Compound, System, Theory, Remark, Result
"stepped silicon (001)-(2×1) surface, rebonded SB edge structure, all other surface sites capped by H", "reaction CH3* + H* → CH4(g) (recombinative desorption) at the two atoms of the upper terrace's last dimer (Ge-CH3 and Ge-H), 4.73 nm² surface cell", HSE06-D3(BJ)//r²SCAN+rVV10 with a CCSD(T) cluster correction, r2SCAN+rVV10 missed its lab check on barriers, "activation energy 2.62 eV; Ea,rev (from adsorbed products) 1.68 eV"
amorphous InGaZnO₄ with no terminating surface groups, "reaction MoO2Cl2 → MoO2Cl* + Cl* (dissociative adsorption), 1.16 nm² supercell", HSE06-D3(BJ)//r²SCAN+rVV10, r2SCAN+rVV10 missed its lab check on barriers; one patch of a glass that a learned potential made, forward barrier from the adsorbed state 0.59 eV; relative energy of the TS (separated reactants = 0) -2.39 eV; activation energy of the backward reaction 0.19 eV
a-HfO₂ (6.7 OH/nm²), "reaction C4H4N* + H* → pyrrole at a full inhibitor layer of pyrrole (bound by pyrrole + OH* → C4H4N* + H2O; 3.3 per nm²), 1.19 nm² supercell", r²SCAN+rVV10, this method missed its lab check on layers' densities and losses; one patch of a glass that a learned potential made, "activation barrier 0.59 eV; energy change of reaction, with the products still adsorbed 0.27 eV; reaction energy to the separated products 1.05 eV; reaction energy for desorption of the gaseous product 0.79 eV"
hydroxylated rutile SnO₂(110) with 4.7 terminal and 4.7 bridging OH groups per nm², "reaction O-Sn(NMe2)3* + H2O → O-Sn(NMe2)2(OH)* + HNMe2 (co-reactant's ligand exchange; following O-H* + Sn(NMe2)4 → O-Sn(NMe2)3* + HNMe2; the grafted Sn is bonded to one O and one OH of the surface), 1.29 nm² surface cell", HSE06-D3(BJ)//r²SCAN+rVV10, r2SCAN+rVV10 missed its lab check on barriers; a barrierless path may exist; a lower path may exist; sensitive to the slab's thickness, "Ea (relative to the adsorbed state) 1.02 eV; saddle-point energy relative to the separated reactants 0.27 eV; Ea,rev (from adsorbed products) 0.50 eV"
α-cristobalite SiO2(101) with 4.9 Si-H per nm², "reaction aniline → NHPh* + H* (by N-H scission, opening one of the surface's Si-O bonds), 1.63 nm² cell", rev-vdW-DF2//r²SCAN+rVV10, r2SCAN+rVV10 missed its lab check on barriers, activation energy Ea referenced to the adsorbed state 1.86 eV; ETS − E(separated reactants) 1.44 eV
H/Si(110) at a coverage of one H on every top-layer Si atom, "etch step H2O2(g) → H2O (near the surface, with no covalent bond to it) + O (on the site's own Si and its neighbour Si), with the surface's Si-Si (the named bond) parted (the first reaction of H2O2 near the Si-Si chain bond of (*Si)(*SiH)SiF2; once the site has reacted with 1 HF), 1.25 nm² surface cell", rev-vdW-DF2//r²SCAN+rVV10, r2SCAN+rVV10 missed its lab check on barriers; another bond may react more easily, forward barrier from the adsorbed state 0.21 eV; relative TS energy (separated reactants = 0) -0.10 eV; reverse activation barrier 5.12 eV
LaF₃(0001) facet, "ligand transfer F* + SiCl(CH3)3 → Cl* + SiF(CH3)3, which hands Cl to a top La atom (originally bonded to 9 F), 1.33 nm² surface cell", rev-vdW-DF2//r²SCAN+rVV10, r2SCAN+rVV10 missed its lab check on barriers, "activation energy Ea, referenced to the adsorbed state 0.78 eV; transition-state energy vs. reactants at infinite separation 0.29 eV; reverse activation barrier relative to the adsorbed products 0.37 eV"
"clean Si(001)-(2×1) with a single substitutional Ga in the top layer, at the nearest equivalent site not directly bonded to the reaction site", "reaction SiH2Cl2(g) → SiHCl2* + H* (dissociative adsorption) at the two atoms of one dimer (bare Si and bare Si), 2.36 nm² surface cell", RPBE//r²SCAN+rVV10, r2SCAN+rVV10 missed its lab check on barriers, "Ea (relative to the adsorbed state) 0.21 eV; saddle-point energy relative to the separated reactants 0.39 eV; barrier for the reverse reaction 2.05 eV; maximum uphill energy along the reaction pathway, from any state to any later one 0.39 eV"
amorphous Si₃N₄ terminated with 4.3 F atoms and 4.3 NH groups per nm², "etch step (*N)SiF3 + H(g) → *NH + SiF3(g) (H• breaking the last Si-N back bond, from the N side; once the site has reacted with 2 HF), at a site with one Si that starts bonded to F at 1.57, F at 1.58, F at 1.58 and N at 1.67 Å, whose 1.67 Å bond breaks, 1.16 nm² cell", RPBE//r²SCAN+rVV10, "r2SCAN+rVV10 missed its lab check on barriers; a lower path may exist; its edge-sharing tetrahedra may be unusually reactive; one patch of a glass that a learned potential made; one site of one small amorphous model; semilocal DFT tends to lower or remove radicals' barriers; the surface is metastable, as it has a lower form", "forward barrier from the adsorbed state 1.05 eV; relative TS energy (separated reactants = 0) 1.13 eV; Ea,rev (from adsorbed products) 1.39 eV; overall activation barrier including desorption (largest uphill energy difference from any state to a later one) 1.13 eV"
4H-SiC(0001) with bilayer-height steps and H termination away from the reaction site, "reaction C2H5* → H* + C2H4(g) (β-hydride elimination; the group's β H atom goes to the C atom that bore the alkyl) at two neighbouring atoms of a step's edge (C-C2H5 and C-H), 2.62 nm² surface cell", r²SCAN+rVV10, not checked against measurements; a lower path may exist, "activation energy 3.46 eV; Ea,rev (from adsorbed products) 3.17 eV"
H-precovered GaN(0001), "reaction Ga(CH3)3(g) + H* → Ga(CH3)2* + CH4(g) (exchange with a surface group; the molecule's C atom bonds to the surface group's H atom, and the rest of the molecule stays on the surface) at a surface Ga atom, H coverage of 3/4 monolayer, surface supercell of 1.05 nm²", rev-vdW-DF2//r²SCAN+rVV10, not checked against measurements; other bonds change too, "E_act, measured from the start of the reaction coordinate 2.15 eV; saddle-point energy relative to the separated reactants 0.98 eV"
"Cl-terminated Si₀.₇₅Ge₀.₂₅(001)-(2×1), pseudomorphically strained to Si (−1.0%)", "reaction GeH4(g) + Cl* → H* + GeH3Cl(g) (exchange with a surface group; the two bonds swap partners) at a surface Si atom, 2.36 nm² surface cell", ωB97M-V//r²SCAN+rVV10, not checked against measurements; one random arrangement of the alloy, "Ea (relative to the adsorbed state) 1.63 eV; saddle-point energy relative to the separated reactants 1.49 eV; Ea,rev (from adsorbed products) 1.46 eV; overall barrier height, largest energy difference between any state and a later, higher one, counting desorption 1.63 eV"
bare W(110), "reaction Zr(NMe2)4 → Zr(NMe2)3* + NMe2* (Zr(NMe2)4 = tetrakis(dimethylamido)zirconium), 1.13 nm² cell", rev-vdW-DF2//r²SCAN+rVV10, r2SCAN+rVV10 missed its lab check on barriers; a higher saddle may lie on the way; crowded by its periodic images, activation energy Ea referenced to the adsorbed state 0.41 eV; ETS − E(separated reactants) -3.16 eV
bare AlN(101̄0) surface, "reaction Sc (adatom) + Al (top layer) → Sc (top layer) + Al (adatom) (an adatom's exchange into the top layer), 1.23 nm² surface cell", rev-vdW-DF2//r²SCAN+rVV10, not checked against measurements, activation energy 1.56 eV; barrier for the reverse reaction 1.90 eV
clean anatase TiO₂(101), "etch step NF3(g) → F (on 1 Ti) + F (on 2 Ti) + NF (on 1 O), which frees NOF (NF3 breaking its N-F bond), 1.16 nm² surface cell", rev-vdW-DF2//r²SCAN+rVV10, not checked against measurements, "activation energy Ea, referenced to the adsorbed state 0.53 eV; transition-state energy vs. reactants at infinite separation 0.24 eV; reverse activation barrier, Ea,rev 3.92 eV; effective activation energy Ea,eff (largest uphill climb from any state to a later one) 0.53 eV"
H-precovered AlN(0001), "reaction Al(CH3)3(g) + H* → Al(CH3)2* + CH4(g) (exchange with a surface group; the molecule's C atom bonds to the surface group's H atom, and the rest of the molecule stays on the surface) at a surface Al atom, H coverage of 3/4 monolayer, surface supercell of 1.00 nm²", r²SCAN+rVV10, not checked against measurements; other bonds change too, "E_act, measured from the start of the reaction coordinate 1.97 eV; saddle-point energy relative to the separated reactants -0.10 eV; Ea,rev (from adsorbed products) 1.89 eV"
"monolayer MoS2, with one top S in 16 missing", "etch step HF(g) → F (on 1 Mo) + H (on 2 Mo) (HF splitting its H-F bond, starting over Mo and S), 1.40 nm² surface cell", rev-vdW-DF2//r²SCAN+rVV10, not checked against measurements, forward barrier from the adsorbed state 0.49 eV; relative TS energy (separated reactants = 0) 0.29 eV; reverse activation barrier 0.37 eV
"hydroxylated monoclinic ZrO2(-111), with 4.5 bridging OH per nm²", "reaction Ru(tmm)(CO)3 → Ru(tmm)(CO)2* + CO (Ru(tmm)(CO)3 = tricarbonyl(trimethylenemethane)ruthenium), 1.33 nm² cell", rev-vdW-DF2//r²SCAN+rVV10, r2SCAN+rVV10 missed its lab check on barriers, activation energy Ea referenced to the adsorbed state 1.51 eV; ETS − E(separated reactants) 0.92 eV
amorphous Al2O3 with 7.2 OH per nm², "reaction O-H* + Mo(NtBu)2(NMe2)2 → O-Mo(NtBu)2(NMe2)* + HNMe2 (Mo(NtBu)2(NMe2)2 = bis(tert-butylimido)bis(dimethylamido)molybdenum) at a full inhibitor layer of butylphosphonic acid (bound by BuPO3H2 + OH* → PC4H10O3* + H2O; 5.4 per nm²), less one molecule per cell,, 1.11 nm² cell", ωB97M-V//r²SCAN+rVV10, "not checked against measurements; crowded by its periodic images; from a constrained structure, not a true saddle; one patch of a glass that a learned potential made; the reference layer relaxed to a lower form; the slab has a lower form", activation energy Ea referenced to the adsorbed state 8.14 eV
bare Cu(111) slab, "reaction iPrOH → OiPr* + H* (by O-H scission; iPrOH = isopropanol), 0.88 nm² supercell", rev-vdW-DF2//r²SCAN+rVV10, r2SCAN+rVV10 missed its lab check on barriers, activation energy Ea referenced to the adsorbed state 1.11 eV; ETS − E(separated reactants) 0.59 eV
Ir(111) with 1.0 O/nm² on the terrace, "etch step *IrO + *O → IrO2(g) (the Ir is an adatom, and takes O from the terrace), 1.02 nm² surface cell", r²SCAN+rVV10, not checked against measurements; a higher saddle may lie on the way, activation energy 1.04 eV; reverse activation barrier relative to the adsorbed products 0.46 eV
otherwise hydrogen-terminated silicon (001)-(2×1) with one arsenic atom just below the adsorption site, "reaction Ge2H6(g) → GeH3* + GeH3* (dissociative adsorption) at the two atoms of one dimer (bare Si and bare Si), 2.36 nm² surface cell", rev-vdW-DF2//r²SCAN+rVV10, r2SCAN+rVV10 missed its lab check on barriers, "Ea (relative to the adsorbed state) 0.68 eV; saddle-point energy relative to the separated reactants 0.26 eV; barrier for the reverse reaction 1.95 eV; maximum uphill energy along the reaction pathway, from any state to any later one 0.68 eV"
non-crystalline SiC hydrogenated to 42 at.% H (cell formula Si₄₀C₄₄H₆₀), "reaction Si-Si + HCl → Si-Cl + H-Si of one molecule with one Si-Si bond, at the bond site of the lowest-energy saddle point identified", r²SCAN+rVV10, "barely checked against measurements; the glass is a bond-switching model; probably about 0.2 eV too low, to judge by coupled cluster on molecules", barrier height from the molecule's lowest-energy configuration adjacent to the bond 0.58 eV
Al(111) with 8.2 F per nm² on its terrace, "etch step *AlF2 + *F → AlF3(g) (the Al is an adatom, and takes F from the terrace), 1.10 nm² cell", RPBE//r²SCAN+rVV10, not checked against measurements; another form of the site takes a further ligand with no barrier; other bonds change too; the saddle may be that of another motion, "transition-state energy relative to the initial state of the path 0.08 eV; maximum energy climb along the path through desorption, from any state to a later one 1.04 eV"